Calculated properties

| Crystal | Theory | Remark | Result |
|---|---|---|---|
| Sn_Mo + H adatom pair in a suspended 2H-MoS2 monolayer | dielectric-dependent range-separated hybrid r²SCAN | - | favored charge state with the Fermi energy at the gap centre 0.00 e; most positive stable charge state 1 e; stable charge state, min. -1 e |
| an adatom of Y on free-standing monolayer 1T-PtSe2 | r²SCAN+rVV10 | - | favored charge state with the Fermi energy at the gap centre 0.00 e |
| an adatom of Sn on free-standing monolayer InSe | r²SCAN+rVV10 | a further charge may be stable | favored charge state with the Fermi energy at the gap centre 1 e |
| Se_S in free-standing monolayer penta-PdS2 | r²SCAN+rVV10 | - | favored charge state with the Fermi energy at the gap centre 0.00 e |